Simulation summary

Nd4O4Se3 (Amm2); r2SCAN (remark: 4f moments left out); net moment: 0.00 μB per atom
ScCoPO (P4/nmm); r2SCAN; volume: 12.8 Å³ per atom